| Crystal | Symmetry | Method | Remark | Result | lab value |
|---|---|---|---|---|---|
| WZ GaAs | - | LDA | - | elastic constant C33 164.9 GPa; elastic constant C44 36.61 GPa; Poisson's ratio (Hill average) 0.246; Vickers hardness (empirical estimate) 6.840 GPa; longitudinal speed of sound in a polycrystal 4.963 km/s; transverse speed of sound in a polycrystal 2.879 km/s | GaAs (F-43m): Poisson's ratio = 0.24, microindentation hardness = 720 kgf/mm², longitudinal speed of sound = 5.15 km/s (acoustic velocity for backward Brillouin scattering), transverse speed of sound = 3.35 km/s (single crystal, 300 K, piezoelectrically active shear mode) |
| trigonal TiMoN2 | P-3m1, no. 164 | PBEsol | - | elastic constant C33 799.4 GPa; elastic constant C44 272.8 GPa; Poisson's ratio (Hill average) 0.221; longitudinal speed of sound in a polycrystal 9.301 km/s; transverse speed of sound in a polycrystal 5.567 km/s; elastic Debye temperature 862.5 K | - |
| wurtzite AlP | P63mc | PBEsol | - | elastic constant C33 172.2 GPa; elastic constant C44 36.13 GPa | - |
| tetragonal AlAsO4 | I-4, no. 82 | PBEsol | - | elastic constant C33 46.13 GPa; elastic constant C44 15.62 GPa; Poisson's ratio (Hill average) 0.181; longitudinal speed of sound in a polycrystal 4.023 km/s; transverse speed of sound in a polycrystal 2.510 km/s; elastic Debye temperature 323.2 K | - |
| rhombohedral ordered Mg0.75Zn0.25S0.25Se0.75 | R3m, no. 160 | PBE | - | elastic constant C33 85.26 GPa; elastic constant C44 16.54 GPa; Poisson's ratio (Hill average) 0.332; longitudinal speed of sound in a polycrystal 4.723 km/s; transverse speed of sound in a polycrystal 2.369 km/s; elastic Debye temperature 270.1 K | - |
| tetragonal CsCdSb | P4/nmm, no. 129 | PBEsol | - | elastic constant C33 26.25 GPa; elastic constant C44 6.47 GPa; Poisson's ratio (Hill average) 0.271; longitudinal speed of sound in a polycrystal 2.401 km/s; transverse speed of sound in a polycrystal 1.345 km/s; elastic Debye temperature 135.8 K | - |
| hexagonal GaN | P-6m2, no. 187 | LDA | doubtful: it relaxed to a cell whose proportions differ from the given one's by over 8% | elastic constant C33 45.34 GPa; elastic constant C44 24.18 GPa | - |